Computed values

free-standing ZrO2 slab (parent phase: polar orthorhombic Pca21, orientation: (101), cation layers: 8), polar along c, 1 N_O (positive face) and 1 F_O (negative face) per 37 Å² surface cell
functional: one-shot HSE06 on r²SCAN+rVV10 orbitals and geometries
remark: not checked against measurements; the bare film is only metastable
energy change from the bare film (per pair of charges put on the faces, taking up HF and NH3 and giving off H2O, negative if favorable): -0.570 eV
ionisation potential shift relative to the clean slab (measured from the bulk valence band maximum, averaged over the two faces): 0.16 eV

free-standing Hf0.5Zr0.5O2 slab (parent phase: polar orthorhombic Pca21, orientation: (001), cation layers: 6), adsorbed NH2⁻/H⁺ pairs at 1 per 26 Å² (anion on the positive face, cation on the negative), alternately stacked Hf and Zr planes, polar direction parallel to c
functional: r²SCAN+rVV10
remark: not checked against measurements; rough, as the bare film leaves this phase
total-energy change per pair of compensating surface charges, relative to the bare film, with NH3 consumed (negative if favored): -0.452 eV

free-standing HfO2 slab (parent phase: polar orthorhombic Pca21, orientation: (101), cation layers: 8), 36 Å² surface cell with 3 O chemisorbed on each side in a peroxide configuration, polar along [001]
functional: r²SCAN on r²SCAN+rVV10 geometries
remark: not checked against measurements; includes the effect of the field from its faces' net charge; the bare film is only metastable
energy change on O2 uptake by the bare film to form peroxide, per oxygen atom added (negative if favored): 0.282 eV